Calculated properties

- the reaction CI* → C* + I* on Ru(0001): rev-vdW-DF2 (remark: not checked against measurements) energy of reaction with all species adsorbed separately -1.91 eV
- the reaction MoO2I2* + Si* → MoO2I* + SiI* on Mo(321): rev-vdW-DF2 (remark: this method puts whole depositions too far uphill) energy of reaction with all species adsorbed separately 2.08 eV